Compound & Space group & Method & Theoretical band gap [eV] \\
\hline
NaAgO & I4/mmm & HSE06 & 2.4 \\